DFT results

| crystal | space group | case | functional | remark | result |
|---|---|---|---|---|---|
| CaGa₂Ru(11-20) | R-3m | 8.4 Å slab | DFT-r2SCAN | - | specific surface energy 1.31 J m-2 |
| CdPbSn₂Te₄ | P2/m | Pb-site Sb (Sb_Pb), 1-in-4 replacement | rMS-RPBEl | - | computed E_gap (HOMO-LUMO) 0.000 eV |
| Ba₂CuO₄ | I4/mmm | - | DFT-r2SCAN | - | volume per atom 14.8 Å³ per atom |
| HInK | R-3m | neutral vacant K site (Va_K), 24-atom supercell | DFT-HSE06 | - | computed E_gap (HOMO-LUMO) 0.000 eV |
| IrSb₂Sc₆ | P31m | neutral Sb-on-Sc antisite (Sb_Sc) (11-fold site), 27-atom supercell | DFT-HSE06 | - | D(E) averaged from about 0.4 eV below to about 0.4 eV above EF 0.589 states/eV per atom |
| Nb₆RhW(100) | I4/mmm | 6.8 Å slab | DFT-PBEsol | - | D(E) averaged from about 0.2 eV below to about 0.2 eV above EF 1.078 states/eV per atom |
| CoGe₂Ti₂(100) | P4/mbm | 9.1 Å slab | DFT (LDA) | - | workfunction 3.93 eV |
| MgLa2GeO6 | R-3 | Ta substituting for La, 1 in 6 | DFT-HSE06 | - | computed widest DOS gap near the Fermi level EF 3.455 eV; computed E_gap (HOMO-LUMO) 3.455 eV |
| NiPdSn(010) | P2₁/m | 9.4 Å slab | SG4 | - | workfunction 4.45 eV |
| Mn₃Si₄(101) | I4/mmm | 8.5 Å slab | r2SCAN+rVV10 | doubtful: it includes the strain energy of another functional's geometry | specific surface energy 2.13 J m-2 |
| Mn₄SiV₃ | R-3m | vanadium-site Nb (Nb_V) (8-fold site), 1-in-12 replacement | SOGGA | doubtful: it includes the strain energy of another functional's geometry | ΔE_sub 0.90 eV |
| CdHg₂SeTe₂ | Imm2 | - | Stillinger-Weber (force field) | without LO-TO splitting | top zone-centre optical mode 228 cm^-1 |
| HfInPd | P31m | In-site Sn (Sn_In), 1-in-9 replacement | r2SCAN+SOC | - | D(E) averaged from about 0.4 eV below to about 0.4 eV above EF 0.447 states/eV per atom |
| Hf₄N₄V(110) | I4/m | 14.6 Å slab | r2SCAN+SOC | - | D(E) averaged from about 0.2 eV below to about 0.2 eV above EF 0.408 states/eV per atom |
| Pt5AgSi | P4/mmm | neutral Si vacancy, 28-atom cell, from the pure elements | DFT-HSE06 | doubtful: it includes the strain energy of another functional's geometry | formation enthalpy 4.28 eV |
| IrMo₄RuTa₂ | Pmmm | - | optB88-vdW | doubtful: it includes the strain energy of another functional's geometry | E_f -0.13 eV/atom |